DFT results

rev-vdW-DF2//r²SCAN+rVV10 predicts that H2S adsorbed on GaAs(110) with one OH on each top Ga and one H on each top As (coverage 0.74 per nm², reacted: split into SH (on Ga) and H (on O), 1 S-H bond opened) (remark: not checked against measurements; the surface is metastable, as it has a lower form; other products may be lower) has a reaction energy for chemisorption from the gas, with reaction at the surface (negative = exothermic) of -0.69 eV.

DD-r²SCAN gives Y at the Sn position in rutile tin dioxide (space group P42/mnm, tetragonal) (lowest-energy structure taken separately for each charge) (remark: the supercell may bias an open shell's anisotropy; not checked against measurements) a formation energy shift per percent of tensile biaxial (001) strain, q = +1, at E_F = E_V of -160 meV/% and a strain coefficient of the formation energy for uniaxial stress along [100], tension positive, charge state q = +1, E_F = VBM of -32 meV/%.

harmonic transition-state theory on r²SCAN+rVV10//rev-vdW-DF2 predicts that the surface reaction CH3C(CH2)(O)C(CH2)CH2* + O* ⟶ CH3C(CH2)(O)C(CH)CH2* + OH* on the Ru(10-11) slab (remark: the same calculation in rev-vdW-DF2 missed its lab check on barriers) has a lg(k_f/s⁻¹) at 200 °C, site-normalised, unit coverages of -3.1, a lg(k_f/s⁻¹) at 300 °C, site-normalised, unit coverages of -0.3, a lg(k_f/s⁻¹) at 400 °C, site-normalised, unit coverages of 1.8 and a 300 °C reverse rate constant per site at unit coverages, log10(k/s⁻¹) of 1.6.

r²SCAN+rVV10 with PBEsol's Born charges and ε∞ gives rhombohedral PZO (space group R3c, rhombohedral) (remark: not checked against measurements; the cell is polar, so this may be a frozen ferroelectric's response) a low-frequency dielectric constant (at 0 K) of 74.9.

B2GP-PLYP-D3(BJ)//ωB97X-D3(BJ) gives gaseous Cr(CO)5 (name: pentacarbonylchromium) (remark: not checked against measurements; spin-contaminated) an electron affinity E(optimized neutral) − E(optimized anion) of 1.79 eV and a first VDE of the corresponding monoanion of 2.04 eV.

r²SCAN+rVV10 predicts that monoclinic (P21/c) HfO2 with Y on 3.12% of the cation sites, Gd on 3.12% of the cation sites and compensating vacancies on 1.56% of the O sites (stress-free, one quasi-random Hf30YGdO63 cell) has a mass density of 9.901 g cm⁻³ and an effective frequency of the polar lattice vibrations of 341 cm⁻¹.

r²SCAN+rVV10 predicts that gadolinium-doped HfO2 in the polar Pca2_1 phase, Gd on 6.25% of cation sites with compensating V_O on 1.56% of O sites ((001)-oriented film, ε = -2% (biaxial), one Hf30Gd2O63 special quasirandom structure, monodomain, x1 along the long cell axis, x3 along P referenced to fluorite) (remark: not checked against measurements) has a second-order elastic constant C11 of 447 GPa, a second-order elastic constant C22 of 398 GPa, a second-order elastic constant C33 of 419 GPa, a second-order elastic constant C23 of 147 GPa, a second-order elastic constant C13 of 143 GPa and a second-order elastic constant C12 of 197 GPa.

transition-state theory on r²SCAN+rVV10 gives the reaction Cl* + H* → HCl(g) (recombinative desorption) at the two atoms of one dimer (Si-Cl and Si-H) on otherwise H-covered Si0.25Ge0.75(001)-2×1 (2.51 nm² cell) (remark: this method missed its lab check on barriers; one random arrangement of the alloy; the products lie above the transition state) a log10(k/s⁻¹) at 300 °C of -10.2, a log10(k/s⁻¹) at 400 °C of -6.6 and a log10(k/s⁻¹) at 500 °C of -3.9.